First-principles data

r2SCAN+rVV10 predicts that tetragonal BaS3(001) covered by tetragonal HfO2(001) has a work of separation of 0.56 J/m², a shortest distance across of 2.50 Å and an interface dipole of 0.43 eV.